DFT results

At the mBEEF level, a (10-10)-oriented surface of rubidium gold chloride Rb2AuCl in No. 166 (film 6.8 angstroms in thickness) shows a CBM depth below vacuum of 3.1 eV.
According to DFT-HSE06, ordered Ge0.2Si0.8 (0 0 1) in No. 141 (hydrogen-terminated film, 13.7 Å thick) has a CBM depth below vacuum of 3.7 eV.
According to DFT-HSE06, a freestanding sheet of ordered InSe0.75S0.25 (remark: doubtful) has a CBM depth below vacuum of 4.1 eV.
According to HISS, potassium peroxide (1 1 0) in No. 64 (film 9.6 angstroms in thickness) has a CBM depth below vacuum of 0.6 eV.
At the DFT-r2SCAN level, a (1 1 0)-oriented surface of cadmium tin selenide CdSn3Se4 in No. 123 (film 11.8 angstroms in thickness) shows a CBM depth below vacuum of 3.9 eV.
According to DFT-HSE06, Sc3BC3 (1 1 0) in No. 123 (film 4.7 angstroms in thickness) has a CBM depth below vacuum of 3.2 eV.
At the DFT-HSE06 level, LaAgSeTe (11-20) in No. 166 (film 11.8 angstroms in thickness) shows a CBM depth below vacuum of 2.7 eV.
According to r2SCAN+SOC, a (0 1 0)-oriented surface of strontium oxide SrO3 in No. 41 (film 12.9 angstroms in thickness) has a CBM depth below vacuum of 1.8 eV.